Within DFT-r2SCAN, the (110) surface of PtSbSe in P2₁3 (Se-terminated, with Pt₂SbSe beneath) is found to have a tensile surface stress averaged over directions of 1.0 N/m.
Within r²SCAN with HSE06 band edges, Ca vacancy in clinopyroxene CaZnGe2O6 in C2/c (remark: further charges may be stable) is found to have a unpaired electrons (charge +2) of 0.00, a unpaired electrons (charge -1) of 1 and a unpaired electrons (charge -2) of 0.00.
Within r²SCAN+rVV10, the (01-13) surface of 1T-vanadium disulfide in P-3m1 (S-terminated, with V beneath) is found to have a moment within spheres of topmost atoms (V) of 0.61 μB.
Se on O's site in rutile SnO2 in P42/mnm (in the growth that favours it most) was studied in r²SCAN with HSE06 band edges, where its formation energy with Fermi level at valence band top (charge +3) equals -0.34 eV and its formation energy with Fermi level at valence band top (charge 0) equals 3.67 eV.